* cubic silicon (Si) [Fd-3m], cleavage along a (111) plane doped with Be at Si sites, beryllium sheet concentration 1.95/nm², equivalent to 1 in every 4 primitive planar cells, neutral supercell, split at an interlayer distance of 2.36 Å: r2SCAN rigid separation energy (at a rigid opening of 0.25 Å) 0.232 J/m², rigid separation energy (at a rigid opening of 0.45 Å) 0.601 J/m², rigid separation energy (at a rigid opening of 0.58 Å) 0.866 J/m², rigid separation energy (at a rigid opening of 0.65 Å) 1.010 J/m², rigid separation energy (at a rigid opening of 0.9 Å) 1.504 J/m², rigid separation energy (at a rigid opening of 1.4 Å) 2.275 J/m²
* cubic copper (Cu) [Fm-3m], cleavage along a (111) plane doped with Mn at Cu sites, manganese sheet concentration 4.52/nm², equivalent to 1 in every 4 primitive planar cells, neutral supercell, split at an interlayer distance of 2.06 Å: r2SCAN rigid separation energy (at a rigid opening of 0.25 Å) 0.268 J/m², rigid separation energy (at a rigid opening of 0.45 Å) 0.673 J/m², rigid separation energy (at a rigid opening of 0.49 Å) 0.758 J/m², rigid separation energy (at a rigid opening of 0.65 Å) 1.096 J/m², rigid separation energy (at a rigid opening of 0.9 Å) 1.571 J/m², rigid separation energy (at a rigid opening of 1.4 Å) 2.254 J/m²
* cubic aluminum (Al) [Fm-3m], cleavage along a (111) plane decorated with H interstitials, hydrogen sheet concentration 7.26/nm², equivalent to 1 in every 2 primitive planar cells, neutral supercell, split at an interlayer distance of 2.30 Å: r2SCAN rigid separation energy (at a rigid opening of 2.2 Å) 1.080 J/m², rigid separation energy (rigidly separated, far apart) 1.246 J/m²
* Co [P63/mmc], cleavage through a sheet of Ti on Co sites in the (0001) plane, 4.78 Ti per nm² or 1 per 4 primitive cells of the plane, neutral cell, cut between atomic planes 1.98 Å apart: PBEsol rigid separation energy (at a rigid opening of 0.25 Å) 0.395 J/m², rigid separation energy (at a rigid opening of 0.45 Å) 1.024 J/m², rigid separation energy (at a rigid opening of 0.56 Å) 1.406 J/m², rigid separation energy (at a rigid opening of 0.65 Å) 1.721 J/m², rigid separation energy (at a rigid opening of 0.9 Å) 2.543 J/m², rigid separation energy (at a rigid opening of 1.4 Å) 3.774 J/m²